- Nb3Co4Ge4 (Immm): r²SCAN average volume per atom 13.8 Å³/atom